Computed values

1. Bi$_5$SbTe$_5$Se (P3m1, trigonal): SevenNet-l3i5 (machine-learned potential) (remark: doubtful: it includes the strain energy of another functional's geometry) energy of mixing ΔE$_{mix}$ (reference states: Bi$_6$Te$_5$Se and Sb$_6$Te$_5$Se, both in space group P3m1) 5.426 meV per atom